Calculated properties

| Crystal | Space group | Theory | Result |
|---|---|---|---|
| Bi$_{3}$InTe$_{4}$ | I4/mmm | r2SCAN+rVV10 | ΔE$_{f}$ -0.17 eV per atom |
| Ba2GaSi | P21/m | r2SCAN | ΔE$_{f}$ -0.50 eV per atom |
| AgBi5Te8 | F-43m | r2SCAN+rVV10 | C$_{11}$ 46.8 GPa; C$_{12}$ 40.0 GPa; C$_{44}$ 6.2 GPa |
| ScHf$_{3}$Pd$_{4}$ | Pm | r2SCAN | Fermi-level density of states g(E$_{F}$) in the presence of SOC 0.75 per eV per atom |
| MnIr$_{2}$Zn | Fm$\bar{3}$m | r2SCAN | lightness (L*) 80; CIELAB a* (+ red, − green) 1; CIE b* 0.00; C* (CIELAB color) 1 |
| CaRuRhC2 | I-4m2 | r2SCAN | C$_{11}$ 294 GPa; C$_{12}$ 163 GPa; C$_{13}$ 46.3 GPa; C$_{33}$ 150 GPa; C$_{44}$ 6.9 GPa; C$_{66}$ 185 GPa |
| Ca$_{3}$Pd$_{4}$In$_{4}$ | Immm | r2SCAN | C$_{11}$ 86.7 GPa; C$_{12}$ 71.0 GPa; C$_{13}$ 62.0 GPa; C$_{22}$ 98.2 GPa; C$_{23}$ 54.9 GPa; C$_{33}$ 117 GPa |
| NbPd2Pt3 | P21/m | r2SCAN | nearest-neighbour bond length d(Pd–Pt) 2.69 Å; nearest-neighbour bond length d(Nb–Pd) 2.73 Å; nearest-neighbour bond length d(Nb–Pt) 2.73 Å |
| Ni$_{3}$PS | P2$_{1}$/m | r2SCAN | imaginary part of the interband dielectric function at 0.5 eV 93; imaginary part of the interband dielectric function at 0.75 eV 46; imaginary part of the interband dielectric function at 1 eV 26; imaginary part of the interband dielectric function at 1.25 eV 21; imaginary part of the interband dielectric function at 1.5 eV 14; imaginary part of the interband dielectric function at 2 eV 11 |
| KTl$_{2}$AsCl$_{6}$ | R$\bar{3}$ | r2SCAN+rVV10 | nearest-neighbour bond length d(As–Cl) 2.50 Å; nearest-neighbour bond length d(K–Cl) 3.02 Å; nearest-neighbour bond length d(Tl–Cl) 3.21 Å |
| MgRh$_{2}$Sn$_{4}$ | R$\bar{3}$m | r2SCAN | imaginary part of the interband dielectric function at 0.5 eV 63; imaginary part of the interband dielectric function at 0.75 eV 56; imaginary part of the interband dielectric function at 1 eV 26; imaginary part of the interband dielectric function at 1.25 eV 17; imaginary part of the interband dielectric function at 1.5 eV 12; imaginary part of the interband dielectric function at 2 eV 11 |
| LiPdPSe4 | I4/mcm | r2SCAN | conduction-band effective mass 0.43 m_0 |
| Tl$_{3}$Sc$_{2}$InSe$_{6}$ | C2/m | r2SCAN+rVV10 | hull distance 27 meV/atom; cohesive energy (E$_{coh}$) 4.03 eV per atom; crystal density 6.84 g/cc; formation energy with SOC -1.130 eV per atom |
| Pd$_{8}$Sb$_{2}$S | C2/m | r2SCAN | absolute value of the nuclear quadrupole coupling constant of sulfur 2.46 MHz; highest-frequency S NQR line 1.25 MHz |
| ScPd3In2 | P-3m1 | r2SCAN | compression modulus 132 GPa |
| CsH$_{2}$ICl$_{8}$ | P$\bar{1}$ | r2SCAN+rVV10 | hole effective mass at 11° from the normal to the ab plane 3.3 m_0; hole mass 9° off the a-axis 5.2 m_0; hole effective mass at 10° from the normal to the ac plane 13 m_0 |